## clean (0001) surface of ruthenium, adsorbed product of the step TiCl4 → TiCl3* + Cl*, coverage 0.99 per nm²
r²SCAN on r²SCAN+rVV10 geometries results
remark: the product may have lower forms
electron work function (EWF) with adsorbate: 4.67 eV